Simulation summary

F on O's site next to Si on Ge's site in alpha-quartz GeO2 (P3121) (charge +1, C1 symmetry) was studied in r2SCAN meta-GGA, where its fluorine–silicon bond distance in the defect center equals 1.586 Å and its total spin magnetic moment equals 0 μ_B.
the gas-phase protolysis TaH3Cp2 + HBr → TaH2Cp2Br + H2 was studied in ωB97X-D3(BJ), where its ΔrS(298 K, 1 bar) equals -31.4 J/(mol K) and its ΔZPE of reaction equals -3.2 kJ mol⁻¹.
Within LC-ωPBE-D3(BJ)/SMD//B3LYP-D4, aqueous-phase H2PO4⁻ attack cleaving the Ti–N linkage of the Ti(OH)3-NHTi(OH)3 cluster representing an oxidized titanium nitride surface (1 M etchant, 3 more waters treated explicitly, bond from the metal to the incoming group forms first) (remark: this method missed its lab check; the change with temperature is unreliable; a lower path may exist; another path, with a much lower barrier, may be taken instead; the metal has fewer neighbors than in many solids, so may react far more easily than its film; the metal may hold too few waters; ωB97M-V's barriers on metals are below measured ones; forms with a further bridge, which can be much lower, were left out) is found to have a log10 of the per-bond transition state theory rate in s⁻¹ at 80 °C in 1 M etchant of 7.5 and a log10 of the per-bond transition state theory rate in s⁻¹ at 160 °C in 1 M etchant of 8.8.
Within PBEsol on r²SCAN geometries, Re at an W site in a-W64B20N16 (averaged over sites) (remark: not checked against measurements; a learned potential made the glass; sites were chosen for an easy hop of the host's atom) is found to have a binding energy with an adjacent tungsten vacancy, positive when binding is favorable of -0.29 eV, a migration energy for exchange with a neighbouring W vacancy of 0.62 eV and a vacancy-assisted diffusion activation energy measured from the W self-diffusion value (difference of migration barriers, less the binding to the vacancy) of 0.17 eV.
Within RPBE, Si2 Ta1 (No. 180) (C40 phase, pure shear stress on the (11-20) plane in the [0001] direction) is found to have a τ_true(γ = 19.2%) of 20.0 GPa and a τ_true(γ = 21%) of 19.3 GPa.
an O vacancy near the interface of orthorhombic HfO2(100) on amorphous Al2O3 (3.9 Å into the amorphous Al2O3 from interface 2, at a site bonded to 3 Al) was studied in r2SCAN meta-GGA (remark: one site in one model; a nearby site is lower; a lower state of another sort isn't counted; includes a wider rearrangement of the stack; not converged with the cell's size; a lower structure may be missing; the same calculation in HSE06 missed its lab check), where its ε(+2/0) above the valence band of orthorhombic-phase HfO2 equals 3.30 eV.
An N atom (bonded to 2 H and C, and to Ta of the surface) of intact adsorbed aniline on bare (110)-oriented tantalum surface (surface coverage 0.81 nm⁻²) was studied in r²SCAN on r²SCAN+rVV10 geometries, where its Bader charge on N in the ground state equals -1.33 e, its Bader charge on N in the core-hole state, including the charge of the hole equals -1.35 e and its gain in QTAIM electron population of the adsorbate due to the core hole (exaggerates the charge transfer) equals 0.67.
an antipolar Pbca HfO2 (201) slab in vacuum (8 cation layers) (indexed with a = 10.0 Å, b = 5.2 Å, c = 5.0 Å, coverage of 3 H2O per 74 Å² on each surface) was studied in r²SCAN+rVV10 (remark: not checked against measurements; sensitive to the arrangement of H; the k-mesh can miss a band edge), where its EA (bulk band edge, higher-vacuum-level surface) equals 2.49 eV and its bulk-referenced electron affinity (lower-vacuum-level side) equals 2.12 eV.
The reaction F* + SiMe3* → SiMe3F (ligand's removal by a reducing agent's fragment; following SiMe3F → SiMe3* + F*; the grafted Si is bonded to three Co of the surface) on bare Co(0001) facet (in-plane supercell area 0.84 nm²) was studied in r²SCAN+rVV10 (remark: not checked against measurements; its electronic state is in doubt), where its reaction energy with products still adsorbed equals -0.10 eV and its desorption energy of the gaseous product equals 0.53 eV.
Within r²SCAN+rVV10 on rescaled rev-vdW-DF2 geometries, inward diffusion of H at the stepped Ru(10-15) surface (1.0 H atoms/nm², from its most stable site up to 2.15 Å deep to that 2.15 to 4.3 Å deep) (remark: not checked against measurements; not the effective barrier, as the route passes a lower minimum that would trap the atom) is found to have a transition-state energy relative to the initial state, excluding zero-point energy of 0.56 eV.
thermal atomic layer deposition of Mo5Si3 from MoCl5 followed by Si2H6 on the Si-terminated Mo5Si3(110) surface (doses: 10 Pa for 2 s then 100 Pa for 10 s, with 5 s purges) was studied in a mean-field microkinetic model on r²SCAN+rVV10//rev-vdW-DF2 (worse than guessing on published processes) (remark: this model missed its lab check; some by-products' volatility is assumed; no growth of Mo5Si3; that may be false, as this functional puts deposition too far uphill; the amount may depend on the film's assumed reach), where its net Mo growth per cycle at 300 °C equals 0.00 atoms/nm², its net Si growth per cycle at 300 °C equals 0.00 atoms/nm², its net Mo growth per cycle at 400 °C equals 0.00 atoms/nm² and its net Si growth per cycle at 400 °C equals 0.00 atoms/nm².
Within r2SCAN meta-GGA, an In atom (bonded to 5 O; to 4 O without the defect; 3.83 Å from the defect) at an O vacancy holding one H (charge +1; as H on metal; the missing O was bonded to 2 In and 2 Ga; nearest metals Ga at 1.9 Å, In at 2.3 Å, Ga at 2.4 Å, In at 2.5 Å and Ga at 3.4 Å) in amorphous In-Ga-O with In:Ga = 3:1 (remark: such values missed their lab check, which had only other elements; a learned potential made the glass; the structure isn't a minimum in HSE06; includes a lasting rearrangement of the glass) is found to have a ¹¹⁵In NMR quadrupolar coupling parameter C_Q of -163 MHz and an asymmetry parameter η of the electric field gradient tensor of 0.31.